Computed values

SrBiSe2F (space group P4/nmm, #129) by vdW-DF-C09 → hole effective mass mh* harmonically averaged over directions 0.217 m₀
SnSiC4N8 (space group P-43m) by B3PW91 → computed band gap 5.77 eV
ordered Hf1.5Zr1.5C2N (space group P-3m1, #164), neutral zirconium vacancy (V(Zr)) (next to 3 C and 3 N), 36-atom host supercell by DFT-r2SCAN → mean density of states in a window of roughly ±0.4 eV centred on EF 0.138 states/eV per atom
Rh4NiSi2 (space group R-3m, #166), substitutional aluminum on the silicon site (Al(Si)), 1/8 substitution by HSEsol → mean density of states in a window of roughly ±0.4 eV centred on EF 0.335 states/eV per atom, spin polarization P close to the Fermi level -10.83 %